{"formula": "Mn3Rh", "sg": "P-4m2, #115", "case": "applied [001]–[110] shear of +5.4%", "xc": "GGA-PBEsol", "mean nearest-neighbour distance [Å]": 2.482, "minimum first-shell coordination distance d_min of Mn [Å]": 2.477, "longest center-to-vertex distance in the Mn coordination polyhedron [Å]": 2.659}
{"formula": "InLuSn2", "sg": "P4/nmm, #129", "case": "applied [110]–[001] shear of +1.5%", "xc": "r²SCAN", "mean nearest-neighbour distance [Å]": 3.114, "minimum first-shell coordination distance d_min of Sn [Å]": 3.111, "longest center-to-vertex distance in the Sn coordination polyhedron [Å]": 3.494}
{"formula": "dipalladium silicide", "sg": "P63/mmc, #194", "case": "fixed Co2Si cell", "xc": "r²SCAN", "mean nearest-neighbour distance [Å]": 2.287, "mean first-shell distance ⟨R⟩ for the Pd site [Å]": 2.475}
{"formula": "CaFeGeO6Sr", "sg": "F-43m, #216", "case": "fixed SrCaFeSnO6 cell", "xc": "r²SCAN", "mean nearest-neighbour distance [Å]": 2.113, "average distance from the Ge site to its 6 nearest neighbors [Å]": 1.940}
{"formula": "CdGaN3Si", "sg": "Cc, #9", "case": "fixed ZnGaSiN3 cell", "xc": "r²SCAN", "mean nearest-neighbour distance [Å]": 1.800, "average distance from the Cd site to its 4 nearest neighbors [Å]": 2.206}
{"formula": "ordered Fe3Sn0.5Si0.5", "sg": "P4/mmm, #123", "case": "+3.6% [110] uniaxial strain, lateral dimensions fixed", "xc": "GGA-PBEsol", "mean nearest-neighbour distance [Å]": 2.483, "minimum first-shell coordination distance d_min of Fe [Å]": 2.443, "longest center-to-vertex distance in the Fe coordination polyhedron [Å]": 3.023}
{"formula": "Ti9Hg3CN2", "sg": "P-3m1", "case": "on the lattice of Ti9Zn3CN2", "xc": "r²SCAN", "mean nearest-neighbour distance [Å]": 2.221, "average distance from the Hg site to its 12 nearest neighbors [Å]": 2.904}
{"formula": "sodium manganese(III) oxide", "sg": "P2/c, #13", "case": "+1.5% [001] uniaxial strain, lateral dimensions fixed", "xc": "GGA-PBEsol", "mean nearest-neighbour distance [Å]": 2.016, "minimum first-shell coordination distance d_min of Mn [Å]": 1.907, "longest center-to-vertex distance in the Mn coordination polyhedron [Å]": 1.921}
{"formula": "MoS5SeTa2", "sg": "Cm, #8", "case": "applied [100]–[010] shear of +3%", "xc": "r2SCAN+D3(BJ)", "mean nearest-neighbour distance [Å]": 2.439, "minimum first-shell coordination distance d_min of Ta [Å]": 2.433, "longest center-to-vertex distance in the Ta coordination polyhedron [Å]": 2.598}
{"formula": "Ag2PbSnTe4", "sg": "Fmm2, #42", "case": "fixed Ag2SnGeTe4 cell", "xc": "GGA-PBEsol", "mean nearest-neighbour distance [Å]": 2.743, "average distance from the Pb site to its 4 nearest neighbors [Å]": 2.993}
{"formula": "NiZrGeAs", "sg": "P4/nmm", "case": "+1.5% shear strain between [110] and [001]", "xc": "GGA-PBEsol", "mean nearest-neighbour distance [Å]": 2.528, "minimum first-shell coordination distance d_min of Ge [Å]": 2.623, "longest center-to-vertex distance in the Ge coordination polyhedron [Å]": 2.881}
{"formula": "rhombohedral bismuth iron oxide", "sg": "R3c, #161", "case": "(11-20) in-plane biaxial strain of +2%, no out-of-plane cell relaxation", "xc": "HSE", "mean nearest-neighbour distance [Å]": 1.995, "minimum first-shell coordination distance d_min of Bi [Å]": 2.194, "longest center-to-vertex distance in the Bi coordination polyhedron [Å]": 2.673}
{"formula": "Li2MgCdSb2", "sg": "P-4m2", "case": "on the lattice of Li2MgCdBi2", "xc": "GGA-PBEsol", "mean nearest-neighbour distance [Å]": 2.932, "average distance from the Sb site to its 8 nearest neighbors [Å]": 2.934}
{"formula": "C3Ti2Zr2", "sg": "C2/m, #12", "case": "applied [001]–[010] shear of +3%", "xc": "r²SCAN", "mean nearest-neighbour distance [Å]": 2.169, "minimum first-shell coordination distance d_min of Zr [Å]": 2.292, "longest center-to-vertex distance in the Zr coordination polyhedron [Å]": 2.411}
{"formula": "Pb3Sn3S4Se2", "sg": "P3m1", "case": "-3% uniaxial strain along [11-20], other dimensions held", "xc": "r²SCAN", "mean nearest-neighbour distance [Å]": 2.860, "minimum first-shell coordination distance d_min of Pb [Å]": 2.875, "longest center-to-vertex distance in the Pb coordination polyhedron [Å]": 3.121}
{"formula": "HfZrAg4", "sg": "Immm", "case": "on the lattice of HfZrZn4", "xc": "r²SCAN", "mean nearest-neighbour distance [Å]": 2.615, "average distance from the Ag site to its 3 nearest neighbors [Å]": 2.468}